{"formula": "3C-SiC", "case": "carbon-site rhenium", "xc": "r²SCAN", "nearest-neighbour Re–Si distance, charge state +3 [angstrom]": 2.26, "off-center displacement of Re (charge state +3) [angstrom]": 0.92, "nearest-neighbour Re–Si distance, charge state +2 [angstrom]": 2.23, "off-center displacement of Re (charge state +2) [angstrom]": 0.93, "nearest-neighbour Re–Si distance, charge state +1 [angstrom]": 2.21, "off-center displacement of Re (charge state +1) [angstrom]": 0.95}
{"formula": "diamond cubic Si", "sg": "Fd-3m", "case": "Re on Si's site", "xc": "r²SCAN", "nearest-neighbour Re–Si distance, charge state +1 [angstrom]": 2.41, "off-center displacement of Re (charge state +1) [angstrom]": 0.11, "nearest-neighbour Re–Si distance, charge state 0 [angstrom]": 2.37, "off-center displacement of Re (charge state 0) [angstrom]": 0.08}